DFT results

Within HSE06, AgAl (0 0 1) (#227) (slab thickness = 6.0 Å) is found to have a computed electronic band gap of 0.00 eV.

BaTaRhO6 (11-20) (#149) (slab thickness = 7.9 Å) was studied in PBEsol, where its E_vac − E_VBM equals 5.78 eV.